SrSnP(100) [P4/nmm, no. 129], d_slab = 10.8 Å
functional: PBEsol
mean distance to the nearest neighbour: 2.631 Å
distance between the film's outermost nuclei: 8.599 Å
shortest distance between two atoms: 2.409 Å

Ni3Fe(100) [I4/mmm, no. 139], d_slab = 5.3 Å
functional: PBE
mean distance to the nearest neighbour: 2.463 Å
distance between the film's outermost nuclei: 3.519 Å
shortest distance between two atoms: 2.457 Å